First-principles data

Calculations on TeO3 (space group No. 204) with DD-RSH-CAM with spin-orbit coupling yield a calculated excess of the least direct gap over the band gap by DD-RSH-CAM of 0.07 eV.
Calculations on ScAlO3 (space group No. 194) with DD-RSH-CAM yield a calculated excess of the least direct gap over the band gap by DD-RSH-CAM of 0.15 eV.